DFT results

formula	symmetry	case	method	remark	defect formation energy [eV]
In<sub>4</sub>NP<sub>3</sub>	#38	neutral P vacancy (site 2 of 2), supercell size: 32 atoms, reference: pure elements	DFT-PBEsol	-	1.22
Al<sub>7</sub>As<sub>6</sub>Sb	#160	neutral As vacancy (site 6 of 6), supercell size: 42 atoms, reference: pure elements	DFT-PBEsol	-	3.31
Sn<sub>4</sub>S<sub>3</sub>Se<sub>4</sub>Te	#6	neutral S on the Se site (site 2 of 4), supercell size: 24 atoms, reference: pure elements	HSE06+D3(BJ)	doubtful: it includes the strain energy of another functional's geometry	-0.16
Zr4CuP	P4/mcc	neutral Zr-on-Cu antisite, 24-atom cell, from the pure elements	optB88-vdW	doubtful: it includes the strain energy of another functional's geometry	1.13